Calculated properties

Formula; System; Theory; Remark; Quadrupole coupling C_Q of ⁷¹Ga [MHz]
low-density amorphous InGaZnO4 (5.24 g/cm³); Ga atom (bonded to 4 O at 1.81 to 1.92 Å), melt-quench model no. 3, without defects; HSE06 on r2SCAN geometries; "such values missed their lab check; a learned potential made the glass"; 26.7